Computed values

DFT-LDA predicts that cadmium telluride (CdTe) in R-3m has a bulk modulus of 32 GPa. Experiment gives CdTe (F-43m) a bulk modulus of 42.1 GPa.
optPBE-vdW predicts that In6GaBi in P4/mmm ((100) plane strained biaxially by +1.5%) has a density of states within about 0.2 eV of the Fermi level of 0.459 states/eV per atom.
DFT-LDA gives Ba2Fe2OSe2F2 in I4/mmm a net moment of 0.87 μB per atom.
r2SCAN meta-GGA predicts that Hf8NiCo3 in P4/mmm has a lattice constant a of 3.167 Å, a lattice constant c of 21.29 Å, a density of 12.93 g/cm³, a mean distance to the nearest neighbour of 2.754 Å, a shortest distance from Hf to its first shell of neighbours of 2.736 Å and a longest distance from Hf to its first shell of neighbours of 3.217 Å.